First-principles data

formula	space group	case	functional	*H2O adsorption energy ΔE from r2SCAN [eV]	*NH3 adsorption energy ΔE from r2SCAN [eV]	r2SCAN adsorption energy difference (H2O minus NH3) [eV]
LaIr2P	Cmcm, No. 63	(131) face, slab: large	DFT-r2SCAN	-0.86	-0.92	0.062
Er2MgCu2	P4/mbm, No. 127	(201) face	DFT-r2SCAN	-0.96	-1.09	0.13
Zr2RhCu	Fm-3m	(110) surface, slab: large	DFT-r2SCAN	-0.95	-1.16	0.208
nickel tungstate (NiWO4)	P2/c, No. 13	(010) face, slab: large	DFT-r2SCAN	-0.28	-1.24	0.96
MgRu2P	Fm-3m, No. 225	(111) face, slab: large	DFT-r2SCAN	-1.00	-1.10	0.108
WIr2Zn	P4/mmm, No. 123	(001) face	DFT-r2SCAN	-0.48	-0.92	0.439
CaCu2Ge2	I4/mmm, No. 139	(103) face	DFT-r2SCAN	-0.68	-0.80	0.115
MgAg6Al	P4/mmm, No. 123	(201) face	DFT-r2SCAN	-0.71	-0.91	0.207